Calculated properties

We ran r²SCAN with HSE06 band edges on V_{F} in rhombohedral lanthanum oxyfluoride (growth conditions most conducive to defect formation) and found that its formation energy in the 0 charge state with the Fermi level at the valence band maximum is 0.34 eV.

When O_{i} in sanbornite (barium disilicate) (growth conditions most conducive to defect formation) is calculated with r²SCAN with HSE06 band edges, the formation energy in the +2 charge state with the Fermi level at the valence band maximum is 0.84 eV.

We ran r²SCAN with HSE06 band edges on Si_{V} in rhombohedral BaH2O10V2Zn3 (R-3m) (growth conditions most conducive to defect formation) (remark: By its imaginary polar vibration the perfect crystal would distort at 0 K, and these numbers are for the undistorted form) and found that its formation energy in the 0 charge state with the Fermi level at the valence band maximum is 1.82 eV and its formation energy in the -1 charge state with the Fermi level at the valence band maximum is 3.07 eV.

We ran r²SCAN with HSE06 band edges on Mn_{Cu} in tetragonal BiCu2LaO2S2 (P4mm) (growth conditions most conducive to defect formation) (remark: further charges may be stable) and found that its formation energy in the +1 charge state with the Fermi level at the valence band maximum is 0.16 eV.

We ran r²SCAN with HSE06 band edges on Cl_{O} in tetragonal O6Sc2W (P42/mnm) (Wyckoff position 4f (0.29, 0.29, 0), growth conditions most favorable for the defect) (remark: further charges may be stable) and found that its formation energy in the +1 charge state with the Fermi level at the valence band maximum is -0.96 eV.

We ran r²SCAN with HSE06 band edges on interstitial O in cubic Sc2O3 (Ia-3) (in the growth that favours it most) and found that its formation energy in the +2 charge state with the Fermi level at the valence band maximum is 1.25 eV and its formation energy in the +1 charge state with the Fermi level at the valence band maximum is 1.47 eV.

We ran r²SCAN+rVV10 with HSE06 band edges on Mn on Nb's site in K3NbSe4 (Pnma) (in the growth that favours it most) (remark: further charges may be stable) and found that its formation energy in the +2 charge state with the Fermi level at the valence band maximum is 1.48 eV, its formation energy in the 0 charge state with the Fermi level at the valence band maximum is 0.77 eV, its formation energy in the -1 charge state with the Fermi level at the valence band maximum is 2.31 eV, its formation energy in the -2 charge state with the Fermi level at the valence band maximum is 4.50 eV and its formation energy in the -3 charge state with the Fermi level at the valence band maximum is 7.38 eV.

When F_{O} in monoclinic La3O3Sb (C2/m) (Wyckoff 4i, x = 0.31, y = 0, z = 0.59, growth conditions giving the defect its lowest formation energy) is calculated with r²SCAN with HSE06 band edges, the formation energy in the +1 charge state with the Fermi level at the valence band maximum is 0.07 eV and the formation energy in the 0 charge state with the Fermi level at the valence band maximum is 0.67 eV.

When B_{i} in tetragonal BN3Sr3 (P4/mmm) (growth conditions most conducive to defect formation) is calculated with r²SCAN with HSE06 band edges (remark: further charges may be stable), the formation energy in the +3 charge state with the Fermi level at the valence band maximum is -0.84 eV, the formation energy in the +2 charge state with the Fermi level at the valence band maximum is 0.37 eV, the formation energy in the +1 charge state with the Fermi level at the valence band maximum is 1.65 eV and the formation energy in the 0 charge state with the Fermi level at the valence band maximum is 2.97 eV.

When C_{O} in α-vanadium pentoxide (site 4e, (x, y, z) = (0.25, 0.57, 1.0), μ limit with the lowest defect E_form) is calculated with r²SCAN+rVV10 with HSE06 band edges, the formation energy in the +4 charge state with the Fermi level at the valence band maximum is -3.67 eV and the formation energy in the +2 charge state with the Fermi level at the valence band maximum is 1.14 eV.

When Fe on Ta's site in BaTa2O6 (P-31m) (in the growth that favours it most) is calculated with r²SCAN with HSE06 band edges, the formation energy in the +1 charge state with the Fermi level at the valence band maximum is 0.68 eV.

When Mn_{In} in monoclinic Ag2In2STe3 (C2) (growth conditions most conducive to defect formation) is calculated with r²SCAN+rVV10 with HSE06 band edges, the formation energy in the 0 charge state with the Fermi level at the valence band maximum is 1.19 eV and the formation energy in the -1 charge state with the Fermi level at the valence band maximum is 1.37 eV.

When Gd_{Y} in rhombohedral RbS2Y (R-3m) (growth conditions most conducive to defect formation) is calculated with r²SCAN+rVV10 with HSE06 band edges, the formation energy in the 0 charge state with the Fermi level at the valence band maximum is 0.05 eV.

We ran r²SCAN with HSE06 band edges on Ho on Ge's site in GeS2 (I-42d) (in the growth that favours it most) and found that its formation energy in the +3 charge state with the Fermi level at the valence band maximum is 0.31 eV and its formation energy in the 0 charge state with the Fermi level at the valence band maximum is 2.72 eV.